First-principles data

Calculations on B2 NiMn (+4.5% [111] uniaxial strain) with HISS yield a wavenumber of the lowest-lying optical phonon at the Brillouin zone centre (negative if imaginary) of 216.4 cm-1.
With r2SCAN, we obtain for ScRuNiGa [F-43m] (on the lattice of ScRuNiAl) a wavenumber of the lowest-lying optical phonon at the Brillouin zone centre (negative if imaginary) of 188.3 cm-1.
With HISS, we obtain for the magnesium vanadium oxide MgVO3 [Cmcm] (under biaxial strain of +1.6% in the (100) plane, other dimensions fixed) a wavenumber of the lowest-lying optical phonon at the Brillouin zone centre (negative if imaginary) of 118.2 cm-1.
With Stillinger-Weber (force field), we obtain for Hg3SeTe2 [I-4m2] (-0.75% uniaxial strain along [100]) a wavenumber of the lowest-lying optical phonon at the Brillouin zone centre (negative if imaginary) of 45.22 cm-1.
With r2SCAN, we obtain for IrAsTe [Pmn21] (biaxially strained by +1% in the (100) plane) a wavenumber of the lowest-lying optical phonon at the Brillouin zone centre (negative if imaginary) of 98.19 cm-1.
With HSE06+D3(BJ), we obtain for LaCl2I [R-3m] a wavenumber of the lowest-lying optical phonon at the Brillouin zone centre (negative if imaginary) of 41.37 cm-1.
With HSE12s, we obtain for the cesium rubidium indium fluoride Cs2RbInF4 [P2/m] a wavenumber of the lowest-lying optical phonon at the Brillouin zone centre (negative if imaginary) of -89.38 cm-1.
With PBEsol, we obtain for the Zr-Nb-Al compound ZrNbAl4 [F-43m] (biaxially strained by +0.5% in the (001) plane) a wavenumber of the lowest-lying optical phonon at the Brillouin zone centre (negative if imaginary) of 138.1 cm-1.
With PET-MAD-S 1.6 (machine-learned potential), we obtain for Cs2CdCl3I [I4mm] a wavenumber of the lowest-lying optical phonon at the Brillouin zone centre (negative if imaginary) of 36.48 cm-1.
Calculations on CsRb3Fe2O4 [Amm2] with r2SCAN yield a wavenumber of the lowest-lying optical phonon at the Brillouin zone centre (negative if imaginary) of -137.3 cm-1.
With r²SCAN+D3(BJ), we obtain for LuHBr2 [P63/mmc] a wavenumber of the lowest-lying optical phonon at the Brillouin zone centre (negative if imaginary) of 15.40 cm-1.
With HSE06, we obtain for CdAs2 [I4122] (+1.6% uniaxial strain along [001], other dimensions held) a wavenumber of the lowest-lying optical phonon at the Brillouin zone centre (negative if imaginary) of 53.71 cm-1.
With r2SCAN, we obtain for the cobalt ruthenium fluoride CoRuF6 [R-3] (3 GPa) (remark: doubtful: the run may have ended in a false, metastable or unconverged electronic or spin state) a wavenumber of the lowest-lying optical phonon at the Brillouin zone centre (negative if imaginary) of -936.4 cm-1.
Calculations on ZrSnS2Te2 [P3m1] (+1.5% [11-20] uniaxial strain) with rVV10 yield a wavenumber of the lowest-lying optical phonon at the Brillouin zone centre (negative if imaginary) of 21.13 cm-1.
Calculations on Ga5N2PAs2 [R3m] with PET-OMat-S (machine-learned potential) yield a wavenumber of the lowest-lying optical phonon at the Brillouin zone centre (negative if imaginary) of 45.07 cm-1.
With r2SCAN, we obtain for rutile SnO2 [P42/mnm] (+2.4% uniaxial strain along [100]) a wavenumber of the lowest-lying optical phonon at the Brillouin zone centre (negative if imaginary) of 127.3 cm-1, a Tr(κL)/3 at 300 K of 43.01 W m-1 K-1, a phonon thermal conductivity perpendicular to the c-axis at 300 K of 35.91 W m-1 K-1, a c-axis component of the lattice thermal conductivity tensor at 300 K of 57.22 W m-1 K-1 and a mean κ_lat of the monoisotopic crystal at T = 300 K of 45.43 W m-1 K-1. As measured, unstrained SnO2 (P42/mnm) has a thermal conductivity of 0.29 W/(cm K), or 29 W/(m K). As measured, unstrained SnO2 (rutile, P42/mnm) has a thermal conductivity of 55 W/(m K) (in the basal plane). As measured, unstrained SnO2 (tetragonal, P42/mnm) has a thermal conductivity of 51.4 W/(m K) (single crystal, along c, 298 K, laser flash).
Calculations on ordered In0.5Ga0.5As0.75Sb0.25 [P3m1] (1 GPa) with r2SCAN yield a wavenumber of the lowest-lying optical phonon at the Brillouin zone centre (negative if imaginary) of 29.36 cm-1.
Calculations on the barium zinc oxide BaZn3O4 [Cmmm] with HSE12s yield a wavenumber of the lowest-lying optical phonon at the Brillouin zone centre (negative if imaginary) of -74.24 cm-1.
Calculations on Mg2HgBe2S5 [I-4m2] (at 1.5 GPa) with PBEsol yield a wavenumber of the lowest-lying optical phonon at the Brillouin zone centre (negative if imaginary) of 37.12 cm-1, a direction-averaged optical dielectric constant of 5.529, a directionally averaged long-wavelength refractive index of 2.351 and a birefringence Δn (ne − no) of -0.024.
With MACE-MPA-0 (machine-learned potential), we obtain for the hafnium titanium oxide HfTi2O [Cmmm] a wavenumber of the lowest-lying optical phonon at the Brillouin zone centre (negative if imaginary) of 102.1 cm-1.
With HSE06, we obtain for Al4NP2Sb [P-4m2] (+0.8% biaxial strain in the (110) plane) a wavenumber of the lowest-lying optical phonon at the Brillouin zone centre (negative if imaginary) of 70.90 cm-1.
Calculations on the Ni-Cu-Al compound NiCuAl2 [I-4m2] with PBEsol yield a wavenumber of the lowest-lying optical phonon at the Brillouin zone centre (negative if imaginary) of 169.7 cm-1.
Calculations on the barium vanadium oxide Ba3V2O8 [R-3m] (uniaxial strain ∥ [1-100]: +1.5%, transverse dimensions constant) with PBEsol yield a wavenumber of the lowest-lying optical phonon at the Brillouin zone centre (negative if imaginary) of 24.53 cm-1, a direction-averaged optical dielectric constant of 3.996 and a directionally averaged long-wavelength refractive index of 1.999.
With r2SCAN, we obtain for MoPdGeSi [Pmn21] a wavenumber of the lowest-lying optical phonon at the Brillouin zone centre (negative if imaginary) of 106.8 cm-1.
With r2SCAN, we obtain for the magnesium silver tin telluride MgAg2SnTe4 [I-4] (-2.4% [100] uniaxial strain) a wavenumber of the lowest-lying optical phonon at the Brillouin zone centre (negative if imaginary) of 27.56 cm-1.
With PET-OMat-S (machine-learned potential), we obtain for the Ni-Pt-Al compound Ni3PtAl4 [Pmmm] (in the Ru3PtAl4 lattice) a wavenumber of the lowest-lying optical phonon at the Brillouin zone centre (negative if imaginary) of 42.66 cm-1.
Calculations on YGaAl2 [P4/mmm] with MACE-MPA-0 (machine-learned potential) yield a wavenumber of the lowest-lying optical phonon at the Brillouin zone centre (negative if imaginary) of 93.63 cm-1.
With r2SCAN, we obtain for ordered Cs0.5K0.5HI2 [I422] (0.5 GPa) a wavenumber of the lowest-lying optical phonon at the Brillouin zone centre (negative if imaginary) of 19.41 cm-1.
With PET-OMAD-S (machine-learned potential), we obtain for SrMg2SbBi [P3m1] a wavenumber of the lowest-lying optical phonon at the Brillouin zone centre (negative if imaginary) of 63.70 cm-1, a Tr(κL)/3 at 300 K of 3.017 W m-1 K-1, a phonon thermal conductivity perpendicular to the c-axis at 300 K of 3.166 W m-1 K-1, a c-axis component of the lattice thermal conductivity tensor at 300 K of 2.718 W m-1 K-1 and a mean κ_lat of the monoisotopic crystal at T = 300 K of 3.039 W m-1 K-1.
With PET-OMat-S (machine-learned potential), we obtain for the W-Au compound WAu2 [Immm] a wavenumber of the lowest-lying optical phonon at the Brillouin zone centre (negative if imaginary) of 70.54 cm-1.
Calculations on TeAsI [P3m1] with LDA yield a wavenumber of the lowest-lying optical phonon at the Brillouin zone centre (negative if imaginary) of 81.92 cm-1.
Calculations on Ga7P4Sb3 [R3m] with PET-OMat-S (machine-learned potential) yield a wavenumber of the lowest-lying optical phonon at the Brillouin zone centre (negative if imaginary) of 29.35 cm-1.